Simulation summary

Formula & Space group & Case & Method & Result & experiment \\
\hline
Fr2TeCl6 & Fm-3m & biaxial ε∥ = +0.8%, (110) plane & CAM-B3LYP & lowest photon energy hν with α ≥ 10 μm⁻¹ 6.345 eV; optical reflectivity at a wavelength of 589 nm 7.586 %; real refractive index (589 nm) 1.760; k (589 nm) 0.000; real refractive index (193 nm) 2.701; k (193 nm) 0.291 & - \\
BiSeCl & P21/m & - & HSE06+D3(BJ) & lowest photon energy hν with α ≥ 10 μm⁻¹ 3.183 eV; optical reflectivity at a wavelength of 589 nm 24.71 %; real refractive index (589 nm) 2.977; k (589 nm) 0.000; real refractive index (193 nm) 1.016; k (193 nm) 2.408 & - \\
orthorhombic Sb2Se3 & - & - & r²SCAN+rVV10 & lowest photon energy hν with α ≥ 10 μm⁻¹ 1.456 eV; optical reflectivity at a wavelength of 589 nm 49.84 %; real refractive index (589 nm) 5.153; k (193 nm) 1.759 & refractive index = 5.132 (at 633 nm, crystalline state, ellipsometry) \\
2H-YCuO2 & P63/mmc & - & DFT-PBEsol & lowest photon energy hν with α ≥ 10 μm⁻¹ 2.854 eV; optical reflectivity at a wavelength of 589 nm 18.82 %; real refractive index (589 nm) 2.532; k (589 nm) 0.000; real refractive index (193 nm) 1.822 & - \\
tantalum cobalt silicide TaCoSi & F-43m & - & TASK & lowest photon energy hν with α ≥ 10 μm⁻¹ 2.295 eV; optical reflectivity at a wavelength of 589 nm 46.20 %; real refractive index (589 nm) 5.241; k (589 nm) 0.146; real refractive index (193 nm) 2.178; k (193 nm) 2.652 & - \\
SbOI & P4/nmm & - & HSE06+D3 & lowest photon energy hν with α ≥ 10 μm⁻¹ 3.016 eV; optical reflectivity at a wavelength of 589 nm 24.71 %; real refractive index (589 nm) 2.977; k (589 nm) 0.000; real refractive index (193 nm) 1.686; k (193 nm) 2.029 & - \\
yttrium scandium indium nitride Y2Sc2InN5 & C2/m & - & DFT-PBEsol & lowest photon energy hν with α ≥ 10 μm⁻¹ 1.872 eV; optical reflectivity at a wavelength of 589 nm 33.80 %; real refractive index (589 nm) 3.632; k (589 nm) 0.701; real refractive index (193 nm) 2.442; k (193 nm) 1.836 & - \\
Al7N3Sb2As2 & P1 & lattice parameters set to Ga7N3Sb2As2 values & DFT-r2SCAN & lowest photon energy hν with α ≥ 10 μm⁻¹ 1.986 eV; optical reflectivity at a wavelength of 589 nm 35.32 %; real refractive index (589 nm) 3.827; k (589 nm) 0.606; real refractive index (193 nm) 1.752; k (193 nm) 2.267 & - \\
CaSbO3 & R-3 & +1.5% [11-20]/[0001] shear strain & DFT-r2SCAN & lowest photon energy hν with α ≥ 10 μm⁻¹ 2.479 eV; optical reflectivity at a wavelength of 589 nm 20.33 %; real refractive index (589 nm) 2.642; k (589 nm) 0.001; real refractive index (193 nm) 2.014; k (193 nm) 1.071 & - \\
PoBiBr & P3m1 & - & r²SCAN+D3(BJ) & lowest photon energy hν with α ≥ 10 μm⁻¹ 1.891 eV; optical reflectivity at a wavelength of 589 nm 41.88 %; real refractive index (589 nm) 4.531; k (589 nm) 0.768; real refractive index (193 nm) 0.669; k (193 nm) 1.268 & - \\
strontium tin fluoride Sr2SnF8 & C2/m & - & DFT-r2SCAN & lowest photon energy hν with α ≥ 10 μm⁻¹ 7.285 eV; optical reflectivity at a wavelength of 589 nm 3.433 %; real refractive index (589 nm) 1.455; k (589 nm) 0.000; real refractive index (193 nm) 1.593; k (193 nm) 0.056 & - \\
strontium tin lead oxide Sr8SnPbO12 & R-3 & uniaxial strain ∥ [11-20]: +2% & DFT-r2SCAN & lowest photon energy hν with α ≥ 10 μm⁻¹ 3.518 eV; optical reflectivity at a wavelength of 589 nm 11.72 %; real refractive index (589 nm) 2.041; k (589 nm) 0.000; real refractive index (193 nm) 2.042; k (193 nm) 0.914 & - \\